First-principles data

## monoclinic SnCd3S4 [Pm, #6]
DFT (PBEsol) results
longitudinal sound speed in the polycrystalline material: 3.397 km/s
transverse sound velocity vt of the polycrystalline aggregate: 1.399 km/s
Debye temperature from elastic wave velocities: 160.2 K

## cubic ZnRh7 [Fm-3m, #225]
DFT (PBEsol) results
longitudinal sound speed in the polycrystalline material: 6.138 km/s
transverse sound velocity vt of the polycrystalline aggregate: 3.397 km/s
Debye temperature from elastic wave velocities: 473.6 K

## In2Al3As3Sb2 [Imm2]
DFT (PBEsol) results
longitudinal sound speed in the polycrystalline material: 4.511 km/s
transverse sound velocity vt of the polycrystalline aggregate: 2.472 km/s
Debye temperature from elastic wave velocities: 272.4 K

## cubic NbRu2Li [Fm-3m, #225], using the NbRu2Zn cell parameters
PET-OMat-S (machine-learned potential) results
longitudinal sound speed in the polycrystalline material: 5.138 km/s
transverse sound velocity vt of the polycrystalline aggregate: 2.450 km/s
Debye temperature from elastic wave velocities: 333.5 K

## tetragonal Fe2PtNiN [P4/mmm, #123]
r2SCAN meta-GGA results
longitudinal sound speed in the polycrystalline material: 5.285 km/s
transverse sound velocity vt of the polycrystalline aggregate: 2.486 km/s
Debye temperature from elastic wave velocities: 371.7 K

## cubic Ir7Cd [Fm-3m, #225], using the Ir7Ga cell parameters
GFN1-xTB (tight binding) results
longitudinal sound speed in the polycrystalline material: 4.598 km/s
transverse sound velocity vt of the polycrystalline aggregate: 2.488 km/s
Debye temperature from elastic wave velocities: 339.0 K

## Sr2NiO4 [Fd-3m]
SevenNet-l3i5 (machine-learned potential) results
longitudinal sound speed in the polycrystalline material: 5.413 km/s
transverse sound velocity vt of the polycrystalline aggregate: 2.559 km/s
Debye temperature from elastic wave velocities: 341.5 K

## LuAgCuAl [F-43m]
PET-OMat-S (machine-learned potential) results
longitudinal sound speed in the polycrystalline material: 3.758 km/s
transverse sound velocity vt of the polycrystalline aggregate: 1.642 km/s
Debye temperature from elastic wave velocities: 212.3 K